Computed values

crystal  symmetry  theory  result
rhombohedral Ca2CdIrO6  No. 148  r2SCAN  abs(m_spin) on Ir (SOC) 1.09 μB; abs(m_spin) on O (SOC) 0.15 μB
WSI  F-43m  r2SCAN  nearest-neighbour W–S distance 2.37 Å; nearest-neighbour W–I distance 2.96 Å
Y12Co6Zn  Im-3  r2SCAN  average atomic basin volume of yttrium from Bader analysis 20.3 Å^3; average atomic basin volume of cobalt from Bader analysis 26.0 Å^3; average atomic basin volume of zinc from Bader analysis 41.2 Å^3
hexagonal CaGaGe  No. 194  r2SCAN  elastic modulus c11 129 GPa; elastic modulus c12 35.1 GPa; elastic modulus c13 34.8 GPa; elastic modulus c33 58.8 GPa; elastic modulus c44 43.2 GPa
cubic Ta4Pd2N  No. 227  r2SCAN  absorption cross section per unit volume of a small sphere in water from 400 to 700 nm 12 μm²/μm³; absorption cross section per unit volume of a small sphere in water from 700 to 1350 nm 4.4 μm²/μm³
Nb4GaC3  P63/mmc  r2SCAN  average atomic basin volume of niobium from Bader analysis 12.3 Å^3; average atomic basin volume of gallium from Bader analysis 19.6 Å^3; average atomic basin volume of carbon from Bader analysis 11.4 Å^3
Sc2MgAu4Zn  R-3m  r2SCAN  mean Bader charge on scandium atoms 1.67 e; mean Bader charge on magnesium atoms 1.60 e; mean Bader charge on gold atoms -1.33 e; mean Bader charge on zinc atoms 0.36 e
tetragonal Ag2GaBS4  No. 82  r2SCAN  electron density-of-states effective mass 0.22 m₀; N_c at 300 K 2.6e+18 cm^-3; energy difference between the first and second conduction bands 0.58 eV; hole effective mass m_h* 1.0 m₀; valence-band density-of-states effective mass 2.5 m₀; valence band effective density of states N_v at 300 K 1e+20 cm^-3
Mg5InGa  P4/mmm  r2SCAN  Im ε_inter at ħω = 0.5 eV 98; Im ε_inter at ħω = 0.75 eV 51; Im ε_inter at ħω = 1 eV 25; Im ε_inter at ħω = 1.25 eV 27; Im ε_inter at ħω = 1.5 eV 37; Im ε_inter at ħω = 2 eV 21
monoclinic C10H14Cl2N10O  No. 13  HSE06  calculated direct gap E_g^dir 4.45 eV; calculated energy gap including spin-orbit interaction 4.45 eV
tetragonal NiAu3  No. 139  r2SCAN  absorption cross section per unit volume of a small sphere in water from 400 to 700 nm 18 μm²/μm³; absorption cross section per unit volume of a small sphere in water from 700 to 1350 nm 4.4 μm²/μm³
tetragonal ScV2Al4  No. 139  r2SCAN  average interband contribution to Im(ε) in the 800–2500 nm range 22